DFT results

Compound & Symmetry & System & Functional & Remark & Dipolar hyperfine constant T for ⁴⁷Ti (A∥ = a$_{iso}$ + 2T) [MHz] \\
\hline
anatase TiO2 & I41/amd & N on O's site next to N on O's site, charge +1, spin 1/2, about Cs symmetry, nucleus: Ti with 5 O at 1.93 to 2.01 Å and 1 N at 2.05 Å, 2.05 Å from the atom with the most spin & HSE & hardly checked against measurements for such a metal; this charge is never the stable one; the orbital term is left out, and may be large & 2.58 \\
o-HfO$_2$ & Pca2$_1$ & (V$_{\mathrm{O}}$–Ti$_{\mathrm{Hf}}$) defect complex, charge -1, spin 1/2, on the O site with 4 Hf at a mean 2.18 Å, about C1 symmetry, nucleus: Ti with 6 O at 1.99 to 2.56 Å, part of the defect and with the most spin & PBEsol on HSE06 geometries & transition-metal guests' couplings missed their lab check; the electron may be partly the host's own; the orbital term is left out, and may be large & 12.2 \\
wurtzite AlN & - & (Ti$_{\mathrm{Al}}$–Hf$_{\mathrm{Al}}$) defect complex, charge 0, spin 1, about C1 symmetry, nucleus: Ti with 4 N at 1.99 to 2.11 Å, part of the defect and with the most spin & PBEsol on HSE06 geometries & transition-metal guests' couplings missed their lab check; the orbital term is left out, and may be large & -6.45 \\